Compound, System, Method, "Imaginary frequency of the transition state (magnitude, rigid slab) [cm⁻¹]"
reaction MoH2Cp2* → MoHCp2* + H* on Mo(110) precovered with 4.6 NH per nm², in-plane cell area 1.75 nm², rev-vdW-DF2, 203